compound	space group	method	conduction-band effective mass at 3° from the a axis [mₑ]	conduction-band effective mass along b [mₑ]	me* at 3° from the ab-plane normal [mₑ]
monoclinic C5NCl5	Pc	r2SCAN+rVV10	1.3	4.2	5.4